2×1 reconstruction of Si(100) saturated with one H per dimer atom, compared against amorphous SiO2 carrying 4.1 OH per nm², initial uptake of BCl3 with no inhibitor, p_precursor = 10 Pa / transition-state theory on r2SCAN+rVV10 (no better than guessing on published processes) (remark: this method missed its lab check on sticking probabilities; first steps on ideal surfaces, not a film's selectivity; one patch of a glass that a learned potential made; the limits are for a further step that takes 1 s or no time; the slab has a lower form; this approach missed its lab check on selectivity) / lower limit of log₁₀[r_uptake(H-terminated Si)/r_uptake(SiO2)] at 400 °C -16.5 / lower limit of log₁₀[r_uptake(H-terminated Si)/r_uptake(SiO2)] at 500 °C -15.3 / lower limit of log₁₀[r_uptake(H-terminated Si)/r_uptake(SiO2)] at 600 °C -15.0 / upper-bound log10 relative uptake rate on H-passivated Si with respect to SiO2 at 400 °C -6.8 / upper-bound log10 relative uptake rate on H-passivated Si with respect to SiO2 at 500 °C -5.9 / upper-bound log10 relative uptake rate on H-passivated Si with respect to SiO2 at 600 °C -5.2